{"compound": "α-cristobalite SiO2(101) with 4.9 single silanols per nm²", "system": "band of the O-H stretch of OH bonded to Hf (the 3rd highest in wavenumber of 3 such; one mode per cell) at the reacting site before the step Hf-O-H* + Hf(NMe2)4 → Hf-O-Hf(NMe2)3* + HNMe2 (earlier: HfCl4 binds at O-H and loses Cl as HCl, then H2O replaces the grafted group's Cl with OH, releasing HCl (three times)), 1.6 nm² cell", "method": "GGA-PBEsol", "mean length of the stretching bonds [Å]": 0.973}